Calculated properties

With r2SCAN+rVV10, we obtain for an O vacancy near the a-SiO2/monolayer-MoS2 interface (2.7 Å deep in the a-SiO2 layer measured from interface 1, bonded to 2 Si) (remark: one site in one model; one charge is only metastable; the same calculation in HSE06 missed its lab check) an energy separation from the monolayer MoS2 VBM up to the (+1/0) transition level of -0.43 eV. Calculations on a Mo vacancy near the interface of h-BN on monolayer MoS2 (3.1 Å into the monolayer MoS2 from interface 2, at a site bonded to 6 S) with HISS (remark: one site in one model; the carrier is trapped on other atoms nearby; not converged with the cell's size; a broken-symmetry spin state; the same calculation in HSE06 missed its lab check) yield an energy separation from the monolayer MoS2 VBM up to the (+1/0) transition level of 0.03 eV, an energy separation from the monolayer MoS2 VBM up to the (0/-1) transition level of 0.97 eV and an energy separation from the monolayer MoS2 VBM up to the (-1/-2) transition level of 1.75 eV.